[GGA-PBEsol] Ga2 In3 P2 Sb3 in R3m, -0.5% uniaxial deformation along [0001]: cell volume per atom = 28.4 Å^3/atom
[r2SCAN meta-GGA] Ca2 Ge3 O8 in C2/m: formation energy = -2.36 eV per atom
[PBE0] I6 Pb1 Tl1 Y1 in P312: cell volume per atom = 47.6 Å^3/atom
[r²SCAN+D3(BJ)] Cl4 K1 O2 Rb1 Ru1 in I-4m2: formation energy = -1.46 eV per atom
[SCAN+rVV10] K1 S2 Tl1 in P-6m2: formation energy = -0.72 eV per atom
[DFT-LDA] Al2 Co3 V1 in P4/mmm, -1.2% uniaxial deformation along [001]: magnetic moment per atom = 0.23 μB/atom
[GGA-PBEsol] N4 Nb2 Ti1 W1 in P3m1: bulk modulus B = 337 GPa
[PET-OMAD-S (machine-learned potential)] Ca1 Cu1 La1 Pd1 in F-43m: cell volume per atom = 22.4 Å^3/atom